Computed values

L21 GaHfNi$_2$ | r2SCAN meta-GGA | E$_{form}$ -0.58 eV/atom
monoclinic Ca$_6$S$_5$ (calcium sulfide) [C2/m] | PET-MAD-S 1.6+D3(BJ) (machine-learned potential) | E$_{form}$ -2.29 eV/atom
La4PtSeTeS [Imma] | HSE06 hybrid DFT (remark: doubtful: it includes the strain energy of another functional's geometry) | E$_{form}$ -1.81 eV/atom
Hf2TlC [P63/mmc] | r2SCAN+SOC (remark: doubtful: it includes the strain energy of another functional's geometry) | E$_{form}$ -0.77 eV/atom
rhombohedral Bi$_2$PbPo$_4$ [R$\bar{3}$m], freestanding sheet, layer number N = 1 | DFT-LDA | E$_{form}$ -0.09 eV/atom
GaAlSb2 [I-42d] | DFT-LDA (remark: doubtful: it includes the strain energy of another functional's geometry) | E$_{form}$ -0.17 eV/atom
rhombohedral TaNb$_2$C$_2$ (tantalum niobium carbide) [R$\bar{3}$m] | vdW-DF3-opt1 (remark: doubtful: it includes the strain energy of another functional's geometry) | E$_{form}$ -0.64 eV/atom
BaTa2O6 [P-31m] | MACE-MPA-0 (machine-learned potential) | E$_{form}$ -3.19 eV/atom